Computed values

Q: What does r²SCAN shifted to the HSE06 gap give for orthorhombic aluminum tantalate (AlTaO₄) [No. 65]?
A: The threshold energy for direct absorption of 1 per micrometer is 4.22 eV, the theoretical energy difference ΔE (absorption onset minus band gap) is 0.73 eV, the threshold energy for direct absorption of 10 per micrometer is 5.72 eV, the α at 589 nm (direct transitions only) is 0.00 per μm and the limiting efficiency of a 0.5-micrometre-thick solar cell based on the direct absorption spectrum is 0.1 %.

Q: What does r²SCAN shifted to the HSE06 gap give for LiAgSO4 [I-4]?
A: The threshold energy for direct absorption of 1 per micrometer is 5.58 eV, the theoretical energy difference ΔE (absorption onset minus band gap) is 0.90 eV, the threshold energy for direct absorption of 10 per micrometer is 8.49 eV, the α at 589 nm (direct transitions only) is 0.00 per μm and the limiting efficiency of a 0.5-micrometre-thick solar cell based on the direct absorption spectrum is 0.0 %.

Task: estimate the r²SCAN shifted to the HSE06 gap+SOC result for orthorhombic Li₂PbTiO₄ [No. 31].
Answer: threshold energy for direct absorption of 1 per micrometer 4.19 eV, theoretical energy difference ΔE (absorption onset minus band gap) 0.05 eV, threshold energy for direct absorption of 10 per micrometer 4.33 eV, α at 589 nm (direct transitions only) 0.00 per μm and limiting efficiency of a 0.5-micrometre-thick solar cell based on the direct absorption spectrum 0.0 %

Task: estimate the r²SCAN shifted to the HSE06 gap result for tetragonal Pr₂MoO₆ [No. 142] (remark: 4f levels left out).
Answer: threshold energy for direct absorption of 1 per micrometer 4.02 eV, theoretical energy difference ΔE (absorption onset minus band gap) 0.14 eV, threshold energy for direct absorption of 10 per micrometer 4.85 eV, α at 589 nm (direct transitions only) 0.00 per μm and limiting efficiency of a 0.5-micrometre-thick solar cell based on the direct absorption spectrum 0.0 %

Q: What does r²SCAN shifted to the HSE06 gap give for trigonal RbTl₃(SeO₄)₂ [No. 164]?
A: The threshold energy for direct absorption of 1 per micrometer is 4.54 eV, the theoretical energy difference ΔE (absorption onset minus band gap) is 0.03 eV, the threshold energy for direct absorption of 10 per micrometer is 5.22 eV, the α at 589 nm (direct transitions only) is 0.00 per μm and the limiting efficiency of a 0.5-micrometre-thick solar cell based on the direct absorption spectrum is 0.0 %.

Task: estimate the r²SCAN+rVV10 shifted to the HSE06 gap result for monoclinic Rb₂KScBr₆ [No. 12].
Answer: threshold energy for direct absorption of 1 per micrometer 4.89 eV, theoretical energy difference ΔE (absorption onset minus band gap) 0.12 eV, threshold energy for direct absorption of 10 per micrometer 4.97 eV, α at 589 nm (direct transitions only) 0.00 per μm and limiting efficiency of a 0.5-micrometre-thick solar cell based on the direct absorption spectrum 0.0 %

Q: What does r²SCAN+U shifted to the HSE06 gap give for Cs2UOI5 [I4mm]?
A: The threshold energy for direct absorption of 1 per micrometer is 2.84 eV, the theoretical energy difference ΔE (absorption onset minus band gap) is 0.08 eV, the threshold energy for direct absorption of 10 per micrometer is 3.60 eV, the α at 589 nm (direct transitions only) is 0.00 per μm and the limiting efficiency of a 0.5-micrometre-thick solar cell based on the direct absorption spectrum is 6.5 %.

Task: estimate the r²SCAN shifted to the HSE06 gap result for monoclinic Na₃AlCr₂S₆ [No. 12].
Answer: threshold energy for direct absorption of 1 per micrometer 2.83 eV, theoretical energy difference ΔE (absorption onset minus band gap) 0.24 eV, threshold energy for direct absorption of 10 per micrometer 3.07 eV, α at 589 nm (direct transitions only) 0.00 per μm and limiting efficiency of a 0.5-micrometre-thick solar cell based on the direct absorption spectrum 5.9 %

Q: What does r²SCAN shifted to the HSE06 gap give for orthorhombic KCa₂TcN₄ [No. 31]?
A: The threshold energy for direct absorption of 1 per micrometer is 3.49 eV, the theoretical energy difference ΔE (absorption onset minus band gap) is 0.14 eV, the threshold energy for direct absorption of 10 per micrometer is 3.57 eV, the α at 589 nm (direct transitions only) is 0.00 per μm and the limiting efficiency of a 0.5-micrometre-thick solar cell based on the direct absorption spectrum is 1.2 %.

Q: What does r²SCAN+rVV10 shifted to the HSE06 gap give for monoclinic C₅H₆N₃NaO₇ [No. 11]?
A: The threshold energy for direct absorption of 1 per micrometer is 3.48 eV, the theoretical energy difference ΔE (absorption onset minus band gap) is 0.21 eV, the threshold energy for direct absorption of 10 per micrometer is 3.53 eV, the α at 589 nm (direct transitions only) is 0.00 per μm and the limiting efficiency of a 0.5-micrometre-thick solar cell based on the direct absorption spectrum is 1.5 %.

Task: estimate the r²SCAN+rVV10 shifted to the HSE06 gap result for trigonal Pb₂CdBr₆ [No. 147].
Answer: threshold energy for direct absorption of 1 per micrometer 4.00 eV, theoretical energy difference ΔE (absorption onset minus band gap) 0.06 eV, threshold energy for direct absorption of 10 per micrometer 4.48 eV, α at 589 nm (direct transitions only) 0.00 per μm and limiting efficiency of a 0.5-micrometre-thick solar cell based on the direct absorption spectrum 0.0 %

Task: estimate the r²SCAN shifted to the HSE06 gap result for monoclinic TlAgMoO₄ [No. 11].
Answer: threshold energy for direct absorption of 1 per micrometer 3.65 eV, theoretical energy difference ΔE (absorption onset minus band gap) 0.06 eV, threshold energy for direct absorption of 10 per micrometer 4.17 eV, α at 589 nm (direct transitions only) 0.00 per μm and limiting efficiency of a 0.5-micrometre-thick solar cell based on the direct absorption spectrum 0.7 %

Task: estimate the r²SCAN shifted to the HSE06 gap result for trigonal BaHf(AsO₄)₂ [No. 147].
Answer: threshold energy for direct absorption of 1 per micrometer 6.65 eV, theoretical energy difference ΔE (absorption onset minus band gap) 0.53 eV, threshold energy for direct absorption of 10 per micrometer 7.12 eV, α at 589 nm (direct transitions only) 0.00 per μm and limiting efficiency of a 0.5-micrometre-thick solar cell based on the direct absorption spectrum 0.0 %

Q: What does r²SCAN shifted to the HSE06 gap give for KAg2Be2F7 [R32]?
A: The threshold energy for direct absorption of 1 per micrometer is 4.97 eV, the theoretical energy difference ΔE (absorption onset minus band gap) is 0.66 eV, the threshold energy for direct absorption of 10 per micrometer is 6.23 eV, the α at 589 nm (direct transitions only) is 0.00 per μm and the limiting efficiency of a 0.5-micrometre-thick solar cell based on the direct absorption spectrum is 0.0 %.

Task: estimate the r²SCAN+rVV10 shifted to the HSE06 gap result for triclinic C₂₀H₂₀CuN₁₀O₈ [No. 2].
Answer: threshold energy for direct absorption of 1 per micrometer 3.31 eV, theoretical energy difference ΔE (absorption onset minus band gap) 0.02 eV, threshold energy for direct absorption of 10 per micrometer 5.72 eV, α at 589 nm (direct transitions only) 0.00 per μm and limiting efficiency of a 0.5-micrometre-thick solar cell based on the direct absorption spectrum 0.7 %

Q: What does r²SCAN shifted to the HSE06 gap give for triclinic NaAlSn₂F₈ [No. 2]?
A: The threshold energy for direct absorption of 1 per micrometer is 5.43 eV, the theoretical energy difference ΔE (absorption onset minus band gap) is 0.06 eV, the threshold energy for direct absorption of 10 per micrometer is 5.52 eV, the α at 589 nm (direct transitions only) is 0.00 per μm and the limiting efficiency of a 0.5-micrometre-thick solar cell based on the direct absorption spectrum is 0.0 %.

Q: What does r²SCAN shifted to the HSE06 gap give for triclinic Yb₂(C₂O₄)(HPO₃)₂·4H₂O [No. 2]?
A: The threshold energy for direct absorption of 1 per micrometer is 4.74 eV, the theoretical energy difference ΔE (absorption onset minus band gap) is 0.07 eV, the threshold energy for direct absorption of 10 per micrometer is 8.66 eV, the α at 589 nm (direct transitions only) is 0.00 per μm and the limiting efficiency of a 0.5-micrometre-thick solar cell based on the direct absorption spectrum is 0.0 %.

Q: What does r²SCAN+rVV10 shifted to the HSE06 gap give for tetragonal MgAl₂Te₄ [No. 82]?
A: The threshold energy for direct absorption of 1 per micrometer is 3.25 eV, the theoretical energy difference ΔE (absorption onset minus band gap) is 0.32 eV, the threshold energy for direct absorption of 10 per micrometer is 3.60 eV, the α at 589 nm (direct transitions only) is 0.00 per μm and the limiting efficiency of a 0.5-micrometre-thick solar cell based on the direct absorption spectrum is 2.8 %.

Q: What does r²SCAN shifted to the HSE06 gap+SOC give for monoclinic Pb₃Al₂F₁₂ [No. 14]?
A: The threshold energy for direct absorption of 1 per micrometer is 6.13 eV, the theoretical energy difference ΔE (absorption onset minus band gap) is 0.04 eV, the threshold energy for direct absorption of 10 per micrometer is 6.22 eV, the α at 589 nm (direct transitions only) is 0.00 per μm and the limiting efficiency of a 0.5-micrometre-thick solar cell based on the direct absorption spectrum is 0.0 %.

Q: What does r²SCAN+rVV10 shifted to the HSE06 gap give for trigonal Fr₂SeO₃ [No. 164]?
A: The threshold energy for direct absorption of 1 per micrometer is 5.44 eV, the theoretical energy difference ΔE (absorption onset minus band gap) is 0.10 eV, the threshold energy for direct absorption of 10 per micrometer is 5.54 eV, the α at 589 nm (direct transitions only) is 0.00 per μm and the limiting efficiency of a 0.5-micrometre-thick solar cell based on the direct absorption spectrum is 0.0 %.

Task: estimate the r²SCAN shifted to the HSE06 gap result for orthorhombic YSi₃N₅ [No. 19].
Answer: threshold energy for direct absorption of 1 per micrometer 5.20 eV, theoretical energy difference ΔE (absorption onset minus band gap) 0.06 eV, threshold energy for direct absorption of 10 per micrometer 5.52 eV, α at 589 nm (direct transitions only) 0.00 per μm and limiting efficiency of a 0.5-micrometre-thick solar cell based on the direct absorption spectrum 0.0 %

Task: estimate the r²SCAN+rVV10 shifted to the HSE06 gap result for hexagonal PuBr₂F [No. 194].
Answer: threshold energy for direct absorption of 1 per micrometer 3.25 eV, theoretical energy difference ΔE (absorption onset minus band gap) 0.03 eV, threshold energy for direct absorption of 10 per micrometer 3.26 eV, α at 589 nm (direct transitions only) 0.00 per μm and limiting efficiency of a 0.5-micrometre-thick solar cell based on the direct absorption spectrum 2.4 %

Task: estimate the r²SCAN shifted to the HSE06 gap result for hexagonal CsRbGd₂O₄ [No. 187].
Answer: threshold energy for direct absorption of 1 per micrometer 4.66 eV, theoretical energy difference ΔE (absorption onset minus band gap) 0.22 eV, threshold energy for direct absorption of 10 per micrometer 5.55 eV, α at 589 nm (direct transitions only) 0.00 per μm and limiting efficiency of a 0.5-micrometre-thick solar cell based on the direct absorption spectrum 0.0 %

Q: What does r²SCAN shifted to the HSE06 gap give for augelite (Al₂(PO₄)(OH)₃)?
A: The threshold energy for direct absorption of 1 per micrometer is 8.53 eV, the theoretical energy difference ΔE (absorption onset minus band gap) is 1.13 eV, the threshold energy for direct absorption of 10 per micrometer is 9.23 eV, the α at 589 nm (direct transitions only) is 0.00 per μm and the limiting efficiency of a 0.5-micrometre-thick solar cell based on the direct absorption spectrum is 0.0 %.

Task: estimate the r²SCAN+rVV10 shifted to the HSE06 gap result for monoclinic PbHgCl₄ [No. 15].
Answer: threshold energy for direct absorption of 1 per micrometer 4.11 eV, theoretical energy difference ΔE (absorption onset minus band gap) 0.26 eV, threshold energy for direct absorption of 10 per micrometer 4.21 eV, α at 589 nm (direct transitions only) 0.00 per μm and limiting efficiency of a 0.5-micrometre-thick solar cell based on the direct absorption spectrum 0.0 %

Q: What does r²SCAN+rVV10 shifted to the HSE06 gap give for C32H28Br2N8O2 [P-1]?
A: The threshold energy for direct absorption of 1 per micrometer is 3.57 eV, the theoretical energy difference ΔE (absorption onset minus band gap) is 0.01 eV, the threshold energy for direct absorption of 10 per micrometer is 3.58 eV, the α at 589 nm (direct transitions only) is 0.00 per μm and the limiting efficiency of a 0.5-micrometre-thick solar cell based on the direct absorption spectrum is 1.0 %.

Task: estimate the r²SCAN shifted to the HSE06 gap result for tetragonal Cs₄TlF₅ [No. 79].
Answer: threshold energy for direct absorption of 1 per micrometer 5.99 eV, theoretical energy difference ΔE (absorption onset minus band gap) 0.10 eV, threshold energy for direct absorption of 10 per micrometer 5.99 eV, α at 589 nm (direct transitions only) 0.00 per μm and limiting efficiency of a 0.5-micrometre-thick solar cell based on the direct absorption spectrum 0.0 %

Q: What does r²SCAN shifted to the HSE06 gap give for double perovskite Ca₂InNbO₆?
A: The threshold energy for direct absorption of 1 per micrometer is 5.35 eV, the theoretical energy difference ΔE (absorption onset minus band gap) is 0.27 eV, the threshold energy for direct absorption of 10 per micrometer is 5.47 eV, the α at 589 nm (direct transitions only) is 0.00 per μm and the limiting efficiency of a 0.5-micrometre-thick solar cell based on the direct absorption spectrum is 0.0 %.

Task: estimate the r²SCAN shifted to the HSE06 gap result for orthorhombic LiLaCd₂O₄ [No. 63].
Answer: threshold energy for direct absorption of 1 per micrometer 3.52 eV, theoretical energy difference ΔE (absorption onset minus band gap) 0.44 eV, threshold energy for direct absorption of 10 per micrometer 4.15 eV, α at 589 nm (direct transitions only) 0.00 per μm and limiting efficiency of a 0.5-micrometre-thick solar cell based on the direct absorption spectrum 1.4 %

Q: What does r²SCAN+rVV10 shifted to the HSE06 gap give for C30H44P2PtS2 [P-1]?
A: The threshold energy for direct absorption of 1 per micrometer is 3.62 eV, the theoretical energy difference ΔE (absorption onset minus band gap) is 0.02 eV, the threshold energy for direct absorption of 10 per micrometer is 3.62 eV, the α at 589 nm (direct transitions only) is 0.00 per μm and the limiting efficiency of a 0.5-micrometre-thick solar cell based on the direct absorption spectrum is 0.8 %.

Task: estimate the r²SCAN+U shifted to the HSE06 gap result for brownmillerite dicalcium ferrite.
Answer: threshold energy for direct absorption of 1 per micrometer 3.58 eV, theoretical energy difference ΔE (absorption onset minus band gap) 0.32 eV, threshold energy for direct absorption of 10 per micrometer 4.40 eV, α at 589 nm (direct transitions only) 0.00 per μm and limiting efficiency of a 0.5-micrometre-thick solar cell based on the direct absorption spectrum 1.1 %

Q: What does r²SCAN+rVV10 shifted to the HSE06 gap give for monoclinic BAsO₃ [No. 14]?
A: The threshold energy for direct absorption of 1 per micrometer is 6.16 eV, the theoretical energy difference ΔE (absorption onset minus band gap) is 0.59 eV, the threshold energy for direct absorption of 10 per micrometer is 6.34 eV, the α at 589 nm (direct transitions only) is 0.00 per μm and the limiting efficiency of a 0.5-micrometre-thick solar cell based on the direct absorption spectrum is 0.0 %.